Computed values

Q: What does transition-state theory on r2SCAN+rVV10 give for the reaction Ru(EtCp)2 → C14H17Ru* + H* (by C-H scission, on the surface's metal atoms; Ru(EtCp)2 = bis(ethylcyclopentadienyl)ruthenium) on bare W2N(001) with the tetragonal β-Mo2N structure (1.46 nm² slab cell, gas phase at 10 Pa) (remark: this method missed its lab check on sticking probabilities; crowded by its periodic images; the adsorbed molecule has a nearly broken bond; the slab has a lower form)?
A: The Arrhenius activation energy Ea with the adsorbed state as initial state, T = 250 °C is 0.14 eV, the log10(A / s⁻¹) for the reaction from the adsorbed state at 250 °C is 13.3 and the log10 of the rate constant from the adsorbed state in s⁻¹ at 250 °C is 11.9.

Task: estimate the transition-state theory on optB88-vdW//r2SCAN+rVV10 result for the reaction O-H* + Ru(tmm)(CO)3 → O-Ru(CO)3(tmm·H)* (Ru(tmm)(CO)3 = tricarbonyl(trimethylenemethane)ruthenium) at a full inhibitor layer of butanethiol (bound by BuSH + OH* → C4H9S* + H2O; 4.1 per nm²), less one molecule per cell, on OH-terminated a-MoO3 (4.1 OH/nm²) as a model for molybdenum native oxide (1.46 nm² slab cell, gas phase at 10 Pa) (remark: not checked against measurements; from a constrained structure, not a true saddle; one patch of a glass that a learned potential made; with estimated vibrations).
Answer: Arrhenius activation energy Ea with the adsorbed state as initial state, T = 250 °C 1.68 eV, log10 of the rate constant from the adsorbed state in s⁻¹ at 250 °C -3.0, log10 of the backward rate constant (s⁻¹) at 250 °C 0.4 and log10 of the forward rate per site in s⁻¹ at 250 °C, ignoring the reverse reaction -7.3

Q: What does transition-state theory on rev-vdW-DF2//r2SCAN+rVV10 give for the reaction Mo(PhEt)2 → Mo(PhEt)* + PhEt (Mo(PhEt)2 = bis(ethylbenzene)molybdenum) on amorphous HfO2 with 6.7 OH per nm² (1.19 nm² cell, gas at 10 Pa) (remark: this method missed its lab check on sticking probabilities; a lower path may exist; an approximate top, which may be no true saddle; crowded by its periodic images; its electronic state is in doubt; one patch of a glass that a learned potential made; the saddle covers only part of the step; with estimated vibrations)?
A: The Arrhenius activation energy Ea with the adsorbed state as initial state, T = 250 °C is 2.17 eV, the log10 of the rate constant from the adsorbed state in s⁻¹ at 250 °C is -9.0, the log10 of the backward rate constant (s⁻¹) at 250 °C is 4.1 and the log10 of the reactive uptake coefficient at 250 °C is -16.9.

Q: What does transition-state theory on r2SCAN+rVV10 give for the reaction Ru(C5H5)* + H2 → RuH(C5H5)* + H* (with that H on an atom that held the fragment) on amorphous Ta2O5 with 4.7 OH per nm², carrying the product of O-H* + RuCp2 → O-Ru(C5H5)* + CpH (1.27 nm² cell, gas at 10 Pa) (remark: not checked against measurements; a bond of the adsorbed molecule is much longer than in the gas; one patch of a glass that a learned potential made; the adsorbed and transition states count from slightly different forms of the surface; the slab has a lower form)?
A: The Arrhenius activation energy Ea with the adsorbed state as initial state, T = 250 °C is 1.19 eV, the log10(A / s⁻¹) for the reaction from the adsorbed state at 250 °C is 13.0, the log10 of the rate constant from the adsorbed state in s⁻¹ at 250 °C is 1.5 and the log10 of the forward rate per site in s⁻¹ at 250 °C, ignoring the reverse reaction is -4.7.